DFT results

## amorphous InGaO_x (In/Ga = 1/2), Ga atom (bonded to 4 O; 2.54 Å from the defect) at an O vacancy (charge 0; the missing O was bonded to 1 In and 2 Ga; nearest metals Ga at 1.5 Å, In at 1.5 Å, Ga at 2.5 Å, Ga at 3.3 Å and In at 3.4 Å)
HSE06 on r²SCAN geometries results
remark: such values missed their lab check; a learned potential made the glass
quadrupole coupling C_Q of ⁷¹Ga: 32.3 MHz

## non-crystalline In–Ga–Zn oxide with [In]:[Ga]:[Zn] = 1:4:1, Ga atom (bonded to 5 O; to 4 O without the defect; 3.90 Å from the defect) at an O vacancy holding two H (charge +2; as one H on metal and a hydroxyl; the missing O was bonded to 1 In, 1 Ga and 1 Zn; nearest metals Ga at 2.0 Å, In at 2.2 Å, Zn at 2.2 Å, Ga at 3.2 Å and Ga at 3.8 Å)
r²SCAN results
remark: such values missed their lab check; a learned potential made the glass
quadrupole coupling C_Q of ⁷¹Ga: -26.1 MHz
field-gradient asymmetry η: 0.79

## non-crystalline In–Ga–Zn oxide with [In]:[Ga]:[Zn] = 2:1:2, Ga atom (bonded to 4 O; 3.10 Å from the defect) at interstitial H (charge -1; as H on metal; nearest metals Zn at 1.7 Å, Ga at 2.0 Å, Zn at 2.0 Å, Ga at 3.1 Å and Zn at 3.2 Å)
HSE06 on r²SCAN geometries results
remark: such values missed their lab check; a learned potential made the glass; usually not the lowest form at this charge
quadrupole coupling C_Q of ⁷¹Ga: -7.5 MHz

## amorphous Ga2O3, Ga atom (bonded to 4 O; 3.05 Å from the defect) at an O vacancy (charge +2; the missing O was bonded to 3 Ga; nearest metals Ga at 2.1 Å, Ga at 2.1 Å, Ga at 2.2 Å, Ga at 3.1 Å and Ga at 3.1 Å)
r²SCAN results
remark: such values missed their lab check; a learned potential made the glass
quadrupole coupling C_Q of ⁷¹Ga: -23.1 MHz
field-gradient asymmetry η: 0.59

## amorphous In-Ga oxide (In:Ga = 2:1), Ga atom (bonded to 5 O; 3.31 Å from the defect) at interstitial H (charge -1; as a hydroxyl; nearest metals In at 2.6 Å, In at 2.6 Å, In at 2.6 Å, Ga at 2.8 Å and In at 2.9 Å)
HSE06 on r²SCAN geometries results
remark: such values missed their lab check; a learned potential made the glass; it may ionize in a larger cell; metals trap two of the electrons, and in HSE06 such forms are almost never as stable as charge +1; the sign means little, as η is near 1
quadrupole coupling C_Q of ⁷¹Ga: 8.5 MHz

## amorphous In-Ga-Zn oxide (In:Ga:Zn = 1:2:1), Ga atom (bonded to 4 O at 1.81 to 1.88 Å), defect-free, quenched sample 7
LAK on r²SCAN geometries results
remark: such values missed their lab check; a learned potential made the glass
quadrupole coupling C_Q of ⁷¹Ga: 8.8 MHz

## non-crystalline In–Ga–Zn oxide with [In]:[Ga]:[Zn] = 3:2:1, Ga atom (bonded to 4 O at 1.82 to 1.87 Å) (the higher in coupling of 2 such), melt-quench model no. 4, without defects
LAK on r²SCAN geometries results
remark: such values missed their lab check; a learned potential made the glass
quadrupole coupling C_Q of ⁷¹Ga: 16.9 MHz

## amorphous InGaO_x (In/Ga = 3/1), Ga atom (bonded to 4 O; 3.87 Å from the defect) at an O vacancy (charge 0; the missing O was bonded to 3 In; nearest metals In at 1.6 Å, In at 1.8 Å, In at 2.3 Å, Ga at 3.6 Å and In at 3.8 Å)
HSE06 on r²SCAN geometries results
remark: such values missed their lab check; a learned potential made the glass; the sign means little, as η is near 1
quadrupole coupling C_Q of ⁷¹Ga: 19.2 MHz

## amorphous Ga-Zn oxide (Ga:Zn = 2:1), Ga atom (bonded to 4 O; 3.59 Å from the defect) at an O vacancy holding one H (charge +1; as H on metal; the missing O was bonded to 2 Ga and 1 Zn; nearest metals Ga at 1.6 Å, Zn at 2.4 Å, Ga at 2.4 Å, Ga at 3.1 Å and Ga at 3.1 Å)
LAK on r²SCAN geometries results
remark: such values missed their lab check; a learned potential made the glass
quadrupole coupling C_Q of ⁷¹Ga: 10.8 MHz

## amorphous InGaO_x (In/Ga = 1/5), Ga atom (bonded to 5 O; 3.06 Å from the defect) at interstitial H (charge -1; as a hydroxyl; nearest metals Ga at 2.2 Å, In at 2.6 Å, Ga at 2.8 Å, Ga at 2.8 Å and Ga at 3.1 Å)
HSE06 on r²SCAN geometries results
remark: such values missed their lab check; a learned potential made the glass; metals trap two of the electrons, and in HSE06 such forms are almost never as stable as charge +1; includes a lasting rearrangement of the glass
quadrupole coupling C_Q of ⁷¹Ga: -14.5 MHz

## InGaZnO₄ in a low-density amorphous state at 5.53 g/cm³, Ga atom (bonded to 4 O; 2.45 Å from the defect) at two interstitial H from a split H2 (charge 0; as one H on metal and a hydroxyl; the metals nearest to either H are Zn at 1.7 Å, Zn at 1.7 Å, Zn at 2.3 Å, Ga at 2.4 Å and Ga at 2.6 Å)
HSE06 on r²SCAN geometries results
remark: such values missed their lab check; a learned potential made the glass
quadrupole coupling C_Q of ⁷¹Ga: -11.5 MHz

## amorphous GaZnO_x (Ga/Zn = 1/1), Ga atom (bonded to 4 O; 3.13 Å from the defect) at an O vacancy holding two H (charge +2; as one H on metal and a hydroxyl; the missing O was bonded to 2 Ga and 1 Zn; nearest metals Zn at 1.7 Å, Ga at 1.8 Å, Ga at 3.0 Å, Ga at 3.1 Å and Ga at 3.6 Å)
LAK on r²SCAN geometries results
remark: such values missed their lab check; a learned potential made the glass; includes a lasting rearrangement of the glass
quadrupole coupling C_Q of ⁷¹Ga: -22.6 MHz

## amorphous GaZnO_x (Ga/Zn = 5/1), Ga atom (bonded to 5 O; to 4 O without the defect; 3.80 Å from the defect) at an O vacancy with one H 2.0 Å away (charge -1; as H on metal; the missing O was bonded to 3 Ga; the metals nearest to the vacant site are Ga at 1.2 Å, Ga at 1.5 Å, Ga at 2.9 Å, Ga at 3.3 Å and Ga at 3.5 Å)
r²SCAN results
remark: such values missed their lab check; a learned potential made the glass; metals trap two of the electrons; includes a lasting rearrangement of the glass
quadrupole coupling C_Q of ⁷¹Ga: 17.8 MHz
field-gradient asymmetry η: 0.48

## amorphous InGaO_x (In/Ga = 1/1), Ga atom (bonded to 5 O at 1.85 to 2.07 Å), melt-quench model no. 8, without defects
r²SCAN with semicore states results
remark: such values missed their lab check; a learned potential made the glass
quadrupole coupling C_Q of ⁷¹Ga: -13.9 MHz

## amorphous GaZnO_x (Ga/Zn = 1/2), Ga atom (bonded to 4 O at 1.81 to 1.90 Å), melt-quench model no. 4, without defects
r²SCAN with semicore states results
remark: such values missed their lab check; a learned potential made the glass
quadrupole coupling C_Q of ⁷¹Ga: 20.3 MHz

## amorphous In-Ga-Zn oxide (In:Ga:Zn = 3:1:1), Ga atom (bonded to 4 O at 1.81 to 1.95 Å), defect-free, quenched sample 6
r²SCAN with semicore states results
remark: such values missed their lab check; a learned potential made the glass
quadrupole coupling C_Q of ⁷¹Ga: 24.8 MHz